Y3Ni4B4C3 in I4/mmm | r2SCAN (remark: metallic, and in good metals electrons carry most of the heat) | electronic thermal conductivity by Wiedemann Franz at 300 K: 22 W/(m K) | bulk over shear modulus: 2.01 | longitudinal sound speed: 7.04 km/s | transverse sound speed: 3.85 km/s | mean sound speed: 4.30 km/s | Debye temperature: 567 K | minimum lattice thermal conductivity: 1.6 W/(m K)
Mo5GeB2 in I4/mcm | r2SCAN (remark: metallic, and in good metals electrons carry most of the heat) | electronic thermal conductivity by Wiedemann Franz at 300 K: 18 W/(m K) | bulk over shear modulus: 2.01 | longitudinal sound speed: 6.98 km/s | transverse sound speed: 3.81 km/s | mean sound speed: 4.25 km/s | Debye temperature: 540 K | minimum lattice thermal conductivity: 1.5 W/(m K)